{"formula": "6-cation-layer rutile (P42/mnm) TiO₂(110) slab in vacuum", "case": "2×1 surface cell, unpassivated surfaces, 1 La_Ti and 1 F_O co-doping per 38 Å² supercell, dopants in the next-to-outermost cation layer", "xc": "r²SCAN on r²SCAN+rVV10 geometries", "remark": "the same calculation in r2SCAN+rVV10 missed its lab check", "dopant segregation energy (mid-film reference, negative when segregation is favored) [eV per La]": -0.559}
{"formula": "Au", "sg": "Fm-3m", "case": "interstitial He at the 1/2⟨110⟩ edge dislocation, Burgers vector 1/2⟨110⟩, line along ⟨112⟩, glide plane (111), one defect per 10.0 Å of line", "xc": "PBEsol", "shortest interatomic distance to He in the bulk crystal [angstrom]": 2.12, "q_Löwdin(He), bulk [e]": 0.04}
{"formula": "hydroxylated cubic bixbyite In₂O₃(111) at a bridging OH coverage of 3.4 per nm²", "case": "band of the rock of CH3 bonded to Si (mixed with the antisymmetric Si-C stretch of CH3 bonded to Si; the 3rd highest in wavenumber of 3 such; 2 modes per cell) at the reacting site after the step O-H* + SiMe3(NMe2) → O-SiMe3* + HNMe2, in-plane cell area of 1.8 nm²", "xc": "r²SCAN+rVV10", "remark": "such values missed their lab check in r2SCAN+rVV10; noisy force constants; the product may have lower forms", "lowest harmonic normal-mode frequency within the band [cm-1]": 664, "ν̃_harm of the band's highest-wavenumber component [cm-1]": 670}
{"formula": "amorphous Ga-Zn mixed oxide with a molar Ga-to-Zn ratio of 5:1", "case": "Ga atom (bonded to 5 O; 3.23 Å from the defect) at interstitial H (charge -1; as H on metal; nearest metals Ga at 1.7 Å, Zn at 1.7 Å, Ga at 3.0 Å, Ga at 3.1 Å and Ga at 3.2 Å)", "xc": "r2SCAN", "remark": "such values missed their lab check; a learned potential made the glass; usually not the lowest form at this charge; includes a lasting rearrangement of the glass", "⁷¹Ga C_Q [MHz]": -12.5, "ηQ": 0.81}
{"formula": "amorphous In-Ga-Zn oxide (In:Ga:Zn = 1:1:2)", "case": "Zn atom (bonded to 3 O; to 4 O without the defect; 2.25 Å from the defect) at an O vacancy with one H 3.7 Å away (charge -1; as H on metal; the missing O was bonded to 2 Ga and 1 Zn; the metals nearest to the vacant site are Zn at 1.4 Å, In at 1.9 Å, Zn at 2.3 Å, Ga at 3.0 Å and Zn at 3.3 Å)", "xc": "r2SCAN", "remark": "such values missed their lab check; a learned potential made the glass; metals trap two of the electrons, and in HSE06 such forms are almost never as stable as charge +1", "⁶⁷Zn NQCC (C_Q) [MHz]": 46.3, "ηQ": 0.24}
{"formula": "monoclinic IGZO", "sg": "P2/m", "case": "vanadium-on-Ga substitution, Ga and Zn ordered in rows, charge 0, spin 1, about Cs symmetry, nucleus: V with 5 O at 1.89 to 2.14 Å, part of the defect and with the most spin", "xc": "DD-PBE0 on HSE06 geometries", "spin-up minus spin-down electron count in the atom's Voronoi cell [electrons]": 1.853}
{"formula": "initially bare Ru(0001), then modified (added O: 11.9 per nm²)", "case": "recoil ejection of O from the surface, kick along the outward normal to the O atom, which has 3 O-Ru bonds to the surface and is outermost, 0.76 nm² cell at 0 K", "xc": "r²SCAN+rVV10 on r²SCAN geometries", "remark": "the same calculation in r2SCAN missed its lab check on differences between elements' cohesive energies", "unrelaxed removal energy of neutral O (all atoms fixed) [eV]": 5.20}
{"formula": "gaseous MoFCl5", "case": "name: pentachlorofluoromolybdenum", "xc": "CCSD(T)//ωB97X-D3(BJ)", "remark": "not checked against measurements; a large triples correction", "EA (vertical) [eV]": 4.54}
{"formula": "clean anatase TiO₂(101)", "case": "C atom (bonded to H and 2 C) of intact adsorbed acetylacetone (enol), surface coverage 0.86 nm⁻²", "xc": "PBEsol ΔSCF on r²SCAN+rVV10 geometries", "remark": "not checked against measurements", "ΔBE(C 1s) vs. C bonded to H and 2 C in Hacac(g) [eV]": 0.21}
{"formula": "interstitial O near the interface of amorphous SiO2 on amorphous InGaZnO4", "case": "1.2 Å into the amorphous InGaZnO4 from interface 1, bonded to 1 In + 1 O at charge +2, bonded to 2 Ga + 1 In at charge -2, Fermi level at the VBM of amorphous InGaZnO4, against O2 molecules", "xc": "HISS", "remark": "one site in one model; includes a wider rearrangement of the stack; not converged with the cell's size; not checked against measurements", "E_form(q = +2) [eV]": -1.87}
{"formula": "homogeneous gas reaction in which WH₃Cl₂ and BH₃ swap ligands to yield WH₄Cl and BH₂Cl", "xc": "CCSD(T)//ωB97X-D3(BJ)", "remark": "not checked against measurements; strong spin-orbit coupling is left out", "ΔH of reaction at 298 K [kJ mol⁻¹]": 56.7}
{"formula": "B/W(100)", "case": "B at its most stable site, 1.2 atoms/nm²", "xc": "rev-vdW-DF2", "remark": "this method missed its lab check on pure metals", "adsorption energy for BH₃(g) + * → B* + 3/2 H₂(g) (negative if exothermic) [eV]": -2.49}
{"formula": "aluminum nitride", "case": "Ti interstitial, defect charge +2, spin moment 2 μB, concentration 1·10²⁰ cm⁻³, neglecting scattering by free electrons and holes", "xc": "HSE06 (partly with r²SCAN force constants) + T-matrix and Boltzmann transport", "remark": "the same calculation in r2SCAN missed its lab check on dopants that give free carriers; the defect's scattering is probably a little low; leaves out scattering by the defect's spin or reorientation", "average rate of phonon scattering by defects at 2 THz [ns⁻¹]": 0.86, "average rate of phonon scattering by defects at 3 THz [ns⁻¹]": 7.0, "average rate of phonon scattering by defects at 4 THz [ns⁻¹]": 82, "average rate of phonon scattering by defects at 6 THz [ns⁻¹]": 84, "average rate of phonon scattering by defects at 8 THz [ns⁻¹]": 170, "average rate of phonon scattering by defects at 12 THz [ns⁻¹]": 220}
{"formula": "the reaction N2H4* → NH2NH* + H* on Ir(111) precovered with 1.9 hfac per nm²", "case": "1.61 nm² cell, hfac: hexafluoroacetylacetonate", "xc": "harmonic transition-state theory on optB88-vdW//rev-vdW-DF2", "remark": "the same calculation in rev-vdW-DF2 missed its lab check on clean surfaces' barriers; the barrier may be too high, as the path starts above the reactants' lowest state; any barrier to entering the layer is left out", "log10 γ (reaction probability per gas-phase collision with the surface, no blocking by the layer, 300 °C)": 0.0}
{"formula": "monoclinic zirconium dioxide", "sg": "P2₁/c", "case": "Te-on-O substitution, charge +1, spin 1/2, on the O site with 3 Zr at a mean 2.09 Å, about C1 symmetry, nucleus: O with 3 Zr at 2.05 to 2.31 Å, 2.64 Å from the atom with the most spin", "xc": "r²SCAN on HSE06 geometries", "remark": "this charge is never the stable one; in a test radical the isotropic part was over 25% off the all-electron value", "isotropic hyperfine interaction with the oxygen-17 nucleus [MHz]": -24.9, "¹⁷O anisotropic HFCC A_aniso (A∥ = A_iso + 2A_aniso) [MHz]": -15.0}
{"formula": "ScAl", "sg": "Pm-3m", "case": "Ru on Sc's site, rich limits set by the pure elements or spontaneous vacancies, ignoring other compounds", "xc": "optB86b-vdW on r²SCAN geometries", "remark": "not checked against measurements; may not be converged with the cell's size", "Ru impurity formation energy in the Sc-rich limit, referenced to bulk Ru [eV]": 0.59, "Ru impurity formation energy in the Al-rich limit, referenced to bulk Ru [eV]": -0.36}